First-principles data

ωB97M-V//ωB97X-D3(BJ) gives the gas-phase ligand exchange Rh(C2H4)2(acac) + GeH4 → RhH(C2H4)2 + GeH3OC(CH3)(CHC(CH3)(O)) (acac: acetylacetonate) (remark: not checked against measurements; a far lower saddle may exist) an enthalpy of the singlet transition state for step 2 of 2 relative to the separated reactants at 298 K of 127.3 kJ mol⁻¹.
PW6B95-D3(BJ)//ωB97X-D3(BJ) predicts that the gas-phase ligand substitution of RhCl3 with SiH3N(CH3)2, giving Rh(N(CH3)2)Cl2 and releasing SiH3Cl (remark: not checked against measurements; the saddle lies below the separated products; a ground state's spin is unsure; part of the path wasn't followed, so the barrier may be higher) has an enthalpy barrier at 298 K for the singlet channel relative to the free reactants of -113.0 kJ mol⁻¹.
PBE0-D3(BJ)//ωB97X-D3(BJ) predicts that the gas-phase ligand exchange Ti(CH3)CpCl2 + Al(CH3)3 → Ti(CH3)2CpCl + Al(CH3)2Cl (remark: not checked against measurements) has an enthalpy of the singlet transition state for step 1 of 2 relative to the separated reactants at 298 K of -26.6 kJ mol⁻¹.
PBE0-D3(BJ)//ωB97X-D3(BJ) gives the gas-phase oxidative addition MoHCp(CO)2 + H2 → MoH3Cp(CO)2 (remark: the same calculation in ωB97M-V missed its lab check on activation energies) an enthalpy of the singlet transition state for step 2 of 2 relative to the separated reactants at 298 K of -119.5 kJ mol⁻¹.
PW6B95-D3(BJ)//ωB97X-D3(BJ) gives the gas-phase insertion pathway from AlCl3 + GeH2 to Al(GeH2Cl)Cl2 (remark: the same calculation in ωB97M-V missed its lab check on activation energies) an enthalpy of the singlet transition state for step 2 of 2 relative to the separated reactants at 298 K of -104.5 kJ mol⁻¹.
r2SCAN-D4//ωB97X-D3(BJ) gives the gas-phase reaction Pt(CH<sub>3</sub>)<sub>2</sub>(COD) + SiH(CH<sub>3</sub>)<sub>3</sub> → PtH(CH<sub>3</sub>)(COD) + Si(CH<sub>3</sub>)<sub>4</sub> (cod: 1,5-cyclooctadiene) (remark: not checked against measurements; part of the path wasn't followed, so the barrier may be higher) an enthalpy of the singlet transition state for step 2 of 2 relative to the separated reactants at 298 K of 86.7 kJ mol⁻¹.
ωB97M-V//ωB97X-D3(BJ) predicts that the gas-phase ligand exchange Ir(Me-amd)(CO)2 + Zn(C2H5)2 → Ir(C2H5)(CO)2 + Zn(Me-amd)(C2H5) (Me-amd: N,N'-dimethylacetamidinate) (remark: not checked against measurements; DFT didn't confirm the whole path; the saddle lies below the separated products; part of the path wasn't followed, so the barrier may be higher) has an enthalpy barrier at 298 K for the singlet channel relative to the free reactants of 4.7 kJ mol⁻¹.
PBE0-D3(BJ)//ωB97X-D3(BJ) gives the gas-phase protolysis RhF6 + HCOOH → Rh(HCOO)F5 + HF (remark: the same calculation in ωB97M-V missed its lab check on activation energies) a transition-state enthalpy at 298 K relative to the separated reactants, quartet path, step 3 of 3 of 19.6 kJ mol⁻¹.